When Al2LuLaO6 in P-3m1 is calculated with MACE-MPA-0 (machine-learned potential) (remark: without LO-TO splitting), the highest zone-center phonon is 831 cm-1.
When MoCrN2 in P-3m1 (biaxially strained by +1% in the (10-10) plane) is calculated with GGA-PBE (remark: doubtful), the density of states within about 0.2 eV of the Fermi level is 0.701 states/eV per atom, the mean Fermi velocity is 4.264 10⁵ m/s, the energy relative to the unstrained cell is 4.122 meV/atom and the mean in-plane stress, positive in tension is 7.387 GPa.
When Ta2NbZrSi4 in Pmmm is calculated with GGA-PBEsol, the formation energy is -0.39 eV/atom.
We ran GGA-PBE on Co16V6GeSi6 in Fm-3m and found that its lattice constant a is 10.99 Å.